According to r2SCAN, the (010) surface of MgSe2 (C2/m) (8.9 Å film) has a theoretical E_gap of 0.73 eV. According to HISS, Al1 Hf1 Pt6 (P4/mmm, no. 123) has a theoretical E_gap of 0.00 eV. At the r2SCAN+rVV10 level, a 2D sheet of Ca2 Hg1 I4 (R-3m, no. 166) (1 layer) shows a theoretical E_gap of 3.54 eV. At the r2SCAN level, Mo4 Nb2 W1 (Fmm2, no. 42) shows a theoretical E_gap of 0.00 eV. According to LDA+SOC, a slab model of the (0001) surface of Ag3 Au2 (about 12 Å thick ({111} on the underlying cubic axes)) has a theoretical E_gap of 0.00 eV. At the LDA level, the (010) facet of Hf1 Ni1 Si2 Ta1 (C2/m, no. 12) (7.6 Å film) shows a theoretical E_gap of 0.00 eV. According to PBEsol, the (10-10) surface of BaPdO3 (P63mc) (4.9 Å film) has a theoretical E_gap of 1.24 eV. According to HISS, the (001) facet of Mo6 Nb5 Ti1 (Immm, no. 71) (6.8 Å film) has a theoretical E_gap of 0.00 eV. At the HISS level, Zr3Pt4As4 (I-42m) shows a theoretical E_gap of 1.24 eV. According to HISS+SOC, the (100) facet of H1 K1 Pd1 (Cmcm, no. 63) (8.2 Å film) has a theoretical E_gap of 1.58 eV. At the HISS+SOC level, a slab model of the (100) surface of ordered Ca3Ga0.5Al0.5 (about 13 Å thick ({110} on the underlying tetragonal axes), with In for the outermost Al) shows a theoretical E_gap of 0.00 eV. At the r2SCAN level, the (100) surface of VW3N4 (Imm2) (4.2 Å film) shows a theoretical E_gap of 0.00 eV. At the r2SCAN+SOC level, the (11-20) facet of C2 S1 Sb1 Zr4 (P-6m2, no. 187) (8.5 Å film) shows a theoretical E_gap of 0.00 eV. According to HSE06, the (110) surface of MnPd4Al5 (P4/mmm) (8.5 Å film) has a theoretical E_gap of 0.00 eV. According to HSE06, a 2D sheet of lithium hexachloroiridate(IV) (R-3, no. 148) (2 layers) (remark: doubtful) has a theoretical E_gap of 1.02 eV. At the PBEsol level, the (10-10) facet of Sn1 Y4 Zn3 (R-3m, no. 166) (5.8 Å film) shows a theoretical E_gap of 0.00 eV.